Simulation summary

[r2SCAN meta-GGA] tetragonal TaTiC2 in P4/mmm, dilute limit of Al doping: E_sol(Al_C) = 4.43 eV, E_sol(Al_C) at the solubility limit = 4.74 eV, relaxation volume of Al on the C site = 11.1 Å³